| Formula | Space group | Method | Incompressibility [GPa] |
|---|---|---|---|
| LuNbS₄ | P2/c, No. 13 | PET-MAD-S 1.6 (machine-learned potential) | 81 |
| Ti₂PtAg | P4/mmm, No. 123 | MACE-MPA-0 (machine-learned potential) | 149 |
| BaCdAu2Zn | F222 | hybrid DFT (HSE06) | 54 |
| Hf₂Ti₃Ir | R3̄m, No. 166 | DFT-PBEsol | 152 |
| ordered AlP₀.₂₅As₀.₇₅ | P4̄m2, No. 115 | GFN1-xTB (tight binding) | 69 |
| MgLuY | I4mm, No. 107 | DFT-PBEsol | 42 |
| HfPt2Cu | I4/mmm | hybrid DFT (HSE06) | 210 |
| YGa₂AlN₄ | Pmm2, No. 25 | SevenNet-0 (machine-learned potential) | 141 |